First-principles data

Within HSEsol, monoclinic ZnSnS2 [C2/m] (remark: doubtful: the gap is so narrow that the bands may be inverted) is found to have a reciprocal of the direction-averaged inverse hole effective mass of 0.311 m_0.
Within TASK, rhombohedral SrBi2HfO6 [R3] (remark: doubtful) is found to have a reciprocal of the direction-averaged inverse hole effective mass of 4.594 m_0.
Within DFT (PBEsol), trigonal Ba2SrS3 [P-3m1] is found to have a reciprocal of the direction-averaged inverse hole effective mass of 0.521 m_0, an arithmetic mean of the Voigt and Reuss shear moduli of 28.39 GPa, a Young's modulus (Voigt–Reuss–Hill average) of 71.19 GPa, a C11 of 82.89 GPa and a C12 of 26.18 GPa.
Within r2SCAN meta-GGA, rhombohedral Mg2Zn5Te7 [R3m] is found to have a reciprocal of the direction-averaged inverse hole effective mass of 0.334 m_0.